DFT results

Q: What does HSE06 on r2SCAN geometries give for an In atom (bonded to 6 O; 2.61 Å from the defect) at interstitial H (charge +1; as a hydroxyl; nearest metals Ga at 2.3 Å, In at 2.6 Å, Ga at 2.8 Å, Ga at 2.8 Å and Ga at 2.9 Å) in amorphous phase of In-Ga-Zn-O with 1:2:1 cation stoichiometry (remark: such values missed their lab check, which had only other elements; a learned potential made the glass)?
A: The C_Q(¹¹⁵In) is 186 MHz.

Task: estimate the r2SCAN result for an In atom (bonded to 6 O; 3.73 Å from the defect) at an O vacancy holding two H (charge 0; as two H on metals; the missing O was bonded to 3 In; nearest metals In at 1.8 Å, In at 2.3 Å, In at 2.4 Å, In at 3.1 Å and In at 3.3 Å) in amorphous In-Zn oxide (In:Zn = 5:1) (remark: such values missed their lab check, which had only other elements; a learned potential made the glass).
Answer: C_Q(¹¹⁵In) 134 MHz and ηQ 0.76

Q: What does r2SCAN give for an In atom (with a share of the trapped electrons; neighbours O at 2.12, 2.18, 2.19, 2.22 and 2.29 Å; nearest metal In at 3.07 Å; 2.4 Å from the defect) at an O vacancy (charge 0; the missing O was bonded to 4 In; nearest metals In at 1.7 Å, In at 2.2 Å, In at 2.4 Å, In at 2.8 Å and In at 3.3 Å) in amorphous indium gallium oxide with an atomic In:Ga ratio of 3:1 (remark: such values missed their lab check, which had only other elements; a learned potential made the glass; it may ionize in a larger cell)?
A: The C_Q(¹¹⁵In) is 95 MHz and the ηQ is 0.53.

Q: What does r2SCAN give for an In atom (bonded to 4 O; to 5 O without the defect; 2.30 Å from the defect) at an O vacancy (charge +2; the missing O was bonded to 1 In, 1 Ga and 1 Zn; nearest metals Zn at 1.7 Å, Ga at 1.9 Å, In at 2.3 Å, Ga at 3.5 Å and Ga at 3.8 Å) in amorphous In-Ga-Zn oxide (In:Ga:Zn = 2:3:1) (remark: such values missed their lab check, which had only other elements; a learned potential made the glass)?
A: The C_Q(¹¹⁵In) is 468 MHz and the ηQ is 0.20.

Task: estimate the HSE06 on r2SCAN geometries result for an In atom (bonded to 5 O; to 6 O without the defect; 2.65 Å from the defect) at an O vacancy (charge +2; the missing O was bonded to 2 In and 1 Ga; nearest metals Ga at 2.6 Å, In at 2.6 Å, In at 2.8 Å, In at 3.2 Å and In at 3.4 Å) in amorphous indium gallium oxide with an atomic In:Ga ratio of 2:1 (remark: such values missed their lab check, which had only other elements; a learned potential made the glass; includes a lasting rearrangement of the glass).
Answer: C_Q(¹¹⁵In) 277 MHz

Task: estimate the r2SCAN result for an In atom (bonded to 6 O; 2.13 Å from the defect) at an O vacancy with one H 4.2 Å away (charge -1; as H on metal; the missing O was bonded to 4 Zn; the metals nearest to the vacant site are Zn at 1.5 Å, Zn at 1.7 Å, In at 2.1 Å, Zn at 2.7 Å and Zn at 3.3 Å) in amorphous phase of In-Ga-Zn-O with 1:1:4 cation stoichiometry (remark: such values missed their lab check, which had only other elements; a learned potential made the glass; it may ionize in a larger cell; metals trap two of the electrons, and in HSE06 such forms are almost never as stable as charge +1).
Answer: C_Q(¹¹⁵In) 287 MHz and ηQ 0.80

Q: What does r2SCAN give for an In atom (neighbours O at 2.12, 2.13, 2.14, 2.22, 2.26 and 2.27 Å; nearest metal Zn at 2.98 Å; 3.53 Å from the defect) at an O vacancy (charge +2; the missing O was bonded to 2 Ga; nearest metals Ga at 1.6 Å, Ga at 2.7 Å, Zn at 2.8 Å, Ga at 3.1 Å and In at 3.5 Å) in amorphous phase of In-Ga-Zn-O with 1:3:2 cation stoichiometry (remark: such values missed their lab check, which had only other elements; a learned potential made the glass; includes a lasting rearrangement of the glass)?
A: The C_Q(¹¹⁵In) is 143 MHz and the ηQ is 0.71.

Q: What does r2SCAN give for an In atom (bonded to 5 O at 2.12 to 2.34 Å) in amorphous indium zinc oxide with an atomic In:Zn ratio of 1:2 (defect-free quenched configuration #7) (remark: such values missed their lab check, which had only other elements; a learned potential made the glass)?
A: The C_Q(¹¹⁵In) is 239 MHz and the ηQ is 0.49.

Q: What does LAK on r2SCAN geometries give for an In atom (with a share of the trapped electrons; neighbours O at 2.05, 2.18 and 2.18 Å; nearest metal In at 2.89 Å; 1.56 Å from the defect) at an O vacancy (charge 0; the missing O was bonded to 2 In and 2 Zn; nearest metals In at 1.6 Å, In at 1.9 Å, Zn at 2.3 Å, Zn at 2.7 Å and Zn at 2.9 Å) in amorphous phase of In-Ga-Zn-O with 5:1:6 cation stoichiometry (remark: such values missed their lab check, which had only other elements; a learned potential made the glass)?
A: The C_Q(¹¹⁵In) is -394 MHz and the ηQ is 0.59.

Task: estimate the r2SCAN result for an In atom (with a share of the trapped electrons; neighbours O at 2.12, 2.16, 2.18 and 2.44 Å; nearest metal Ga at 2.70 Å; 1.44 Å from the defect) at an O vacancy with one H 2.9 Å away (charge -1; as H on metal; the missing O was bonded to 2 In, 1 Ga and 1 Zn; the metals nearest to the vacant site are In at 1.4 Å, Ga at 1.7 Å, In at 2.5 Å, Zn at 2.5 Å and In at 3.6 Å) in amorphous phase of In-Ga-Zn-O with 3:1:1 cation stoichiometry (remark: such values missed their lab check, which had only other elements; a learned potential made the glass; metals trap two of the electrons, and in HSE06 such forms are almost never as stable as charge +1).
Answer: C_Q(¹¹⁵In) -212 MHz and ηQ 0.57

Q: What does HSE06 on r2SCAN geometries give for an In atom (bonded to 6 O; 2.56 Å from the defect) at interstitial H (charge +1; as a hydroxyl; nearest metals In at 2.6 Å, In at 2.7 Å, In at 2.8 Å, In at 2.9 Å and In at 2.9 Å) in a-In2O3 (remark: such values missed their lab check, which had only other elements; a learned potential made the glass; the sign means little, as η is near 1)?
A: The C_Q(¹¹⁵In) is 152 MHz.

Task: estimate the HSE06 on r2SCAN geometries result for an In atom (neighbours O at 2.09, 2.10, 2.20 and 2.25 Å; H at 1.75 Å; nearest metal In at 3.18 Å; 1.75 Å from the defect) at an O vacancy holding one H (charge -1; as H on metal; the missing O was bonded to 4 In; nearest metals In at 1.6 Å, In at 2.0 Å, In at 2.3 Å, In at 2.7 Å and In at 3.8 Å) in amorphous phase of In-Ga-Zn-O with 4:1:1 cation stoichiometry (remark: such values missed their lab check, which had only other elements; a learned potential made the glass; it may ionize in a larger cell; metals trap two of the electrons, and in HSE06 such forms are almost never as stable as charge +1).
Answer: C_Q(¹¹⁵In) -356 MHz and ηQ 0.66

Task: estimate the LAK on r2SCAN geometries result for an In atom (bonded to 5 O; 2.45 Å from the defect) at interstitial H (charge -1; as a hydroxyl; nearest metals In at 2.4 Å, In at 2.5 Å, Zn at 2.6 Å, Zn at 2.8 Å and In at 3.0 Å) in amorphous indium zinc oxide with an atomic In:Zn ratio of 1:3 (remark: such values missed their lab check, which had only other elements; a learned potential made the glass; it may ionize in a larger cell; metals trap two of the electrons, and in HSE06 such forms are almost never as stable as charge +1).
Answer: C_Q(¹¹⁵In) -163 MHz

Q: What does r2SCAN give for an In atom (bonded to 5 O at 2.11 to 2.15 Å) in amorphous phase of In-Ga-Zn-O with 3:2:1 cation stoichiometry (defect-free quenched configuration #3) (remark: such values missed their lab check, which had only other elements; a learned potential made the glass)?
A: The C_Q(¹¹⁵In) is -158 MHz and the ηQ is 0.79.

Q: What does HSE06 on r2SCAN geometries give for an In atom (bonded to 5 O; 3.95 Å from the defect) at an O vacancy holding one H (charge +1; as H on metal; the missing O was bonded to 1 In and 3 Zn; nearest metals Zn at 2.0 Å, In at 2.2 Å, Zn at 2.3 Å, In at 3.0 Å and Zn at 3.1 Å) in amorphous indium zinc oxide with an atomic In:Zn ratio of 1:1 (remark: such values missed their lab check, which had only other elements; a learned potential made the glass; includes a lasting rearrangement of the glass)?
A: The C_Q(¹¹⁵In) is 169 MHz.

Q: What does LAK on r2SCAN geometries give for an In atom (bonded to 4 O; to 5 O without the defect; 2.56 Å from the defect) at an O vacancy holding one H (charge -1; as H on metal; the missing O was bonded to 4 In; nearest metals In at 1.7 Å, In at 1.9 Å, In at 2.6 Å, In at 2.6 Å and In at 4.0 Å) in amorphous phase of In-Ga-Zn-O with 10:1:1 cation stoichiometry (remark: such values missed their lab check, which had only other elements; a learned potential made the glass; it may ionize in a larger cell; metals trap two of the electrons, and in HSE06 such forms are almost never as stable as charge +1; the sign means little, as η is near 1)?
A: The C_Q(¹¹⁵In) is 235 MHz.

Q: What does LAK on r2SCAN geometries give for an In atom (bonded to 6 O; 2.98 Å from the defect) at interstitial H (charge +1; as a hydroxyl; nearest metals Ga at 2.3 Å, In at 2.6 Å, In at 2.6 Å, Ga at 2.7 Å and Ga at 2.7 Å) in amorphous indium gallium oxide with an atomic In:Ga ratio of 1:2 (remark: such values missed their lab check, which had only other elements; a learned potential made the glass)?
A: The C_Q(¹¹⁵In) is -320 MHz.

Task: estimate the LAK on r2SCAN geometries result for an In atom (bonded to 5 O; to 4 O without the defect; 3.63 Å from the defect) at an O vacancy (charge +2; the missing O was bonded to 2 In and 1 Zn; nearest metals In at 2.2 Å, In at 2.3 Å, Zn at 2.5 Å, Zn at 2.9 Å and Ga at 3.5 Å) in amorphous phase of In-Ga-Zn-O with 2:1:2 cation stoichiometry (remark: such values missed their lab check, which had only other elements; a learned potential made the glass).
Answer: C_Q(¹¹⁵In) 236 MHz

Q: What does LAK on r2SCAN geometries give for an In atom (bonded to 6 O; 3.89 Å from the defect) at an O vacancy (charge 0; the missing O was bonded to 1 In and 2 Ga; nearest metals Ga at 1.5 Å, Ga at 1.7 Å, In at 2.2 Å, Ga at 3.5 Å and Ga at 3.6 Å) in amorphous indium gallium oxide with an atomic In:Ga ratio of 1:5 (remark: such values missed their lab check, which had only other elements; a learned potential made the glass)?
A: The C_Q(¹¹⁵In) is 251 MHz.

Task: estimate the r2SCAN result for an In atom (bonded to 6 O at 2.09 to 2.33 Å) in amorphous indium zinc oxide with an atomic In:Zn ratio of 2:1 (defect-free quenched configuration #3) (remark: such values missed their lab check, which had only other elements; a learned potential made the glass).
Answer: C_Q(¹¹⁵In) 179 MHz and ηQ 0.88

Q: What does HSE06 on r2SCAN geometries give for an In atom (bonded to 6 O; 3.78 Å from the defect) at two interstitial H from a split H2 (charge 0; as one H on metal and a hydroxyl; the metals nearest to either H are Zn at 1.6 Å, Zn at 1.9 Å, Ga at 2.3 Å, Zn at 2.5 Å and In at 2.7 Å) in amorphous In-Ga-Zn oxide (In:Ga:Zn = 3:1:2) (remark: such values missed their lab check, which had only other elements; a learned potential made the glass; includes a lasting rearrangement of the glass)?
A: The C_Q(¹¹⁵In) is -133 MHz.

Task: estimate the HSE06 on r2SCAN geometries result for an In atom (bonded to 5 O; 3.09 Å from the defect) at interstitial H (charge +1; as a hydroxyl; nearest metals In at 2.5 Å, Ga at 2.7 Å, In at 2.7 Å, In at 2.8 Å and Ga at 2.9 Å) in amorphous indium gallium oxide with an atomic In:Ga ratio of 1:1 (remark: such values missed their lab check, which had only other elements; a learned potential made the glass).
Answer: C_Q(¹¹⁵In) 172 MHz

Q: What does LAK on r2SCAN geometries give for an In atom (bonded to 5 O; to 6 O without the defect; 3.79 Å from the defect) at an O vacancy (charge +2; the missing O was bonded to 2 Ga and 2 Zn; nearest metals Ga at 2.0 Å, Zn at 2.4 Å, Ga at 2.8 Å, Zn at 2.9 Å and Zn at 3.3 Å) in amorphous phase of In-Ga-Zn-O with 1:4:1 cation stoichiometry (remark: such values missed their lab check, which had only other elements; a learned potential made the glass; the sign means little, as η is near 1)?
A: The C_Q(¹¹⁵In) is 174 MHz.

Q: What does r2SCAN give for an In atom (bonded to 6 O; 3.34 Å from the defect) at an O vacancy holding two H (charge +2; as one H on metal and a hydroxyl; the missing O was bonded to 3 In and 1 Zn; nearest metals In at 2.1 Å, In at 2.1 Å, Zn at 2.5 Å, In at 2.6 Å and Zn at 3.2 Å) in amorphous phase of In-Ga-Zn-O with 2:1:3 cation stoichiometry (remark: such values missed their lab check, which had only other elements; a learned potential made the glass)?
A: The C_Q(¹¹⁵In) is -102 MHz and the ηQ is 0.89.

Task: estimate the HSE06 on r2SCAN geometries result for an In atom (bonded to 5 O; 3.19 Å from the defect) at an O vacancy holding one H (charge -1; as H on metal; the missing O was bonded to 3 In and 1 Zn; nearest metals In at 2.0 Å, In at 2.0 Å, Zn at 2.3 Å, In at 2.5 Å and In at 3.7 Å) in amorphous phase of In-Ga-Zn-O with 5:1:3 cation stoichiometry (remark: such values missed their lab check, which had only other elements; a learned potential made the glass; it may ionize in a larger cell; metals trap two of the electrons, and in HSE06 such forms are almost never as stable as charge +1).
Answer: C_Q(¹¹⁵In) 259 MHz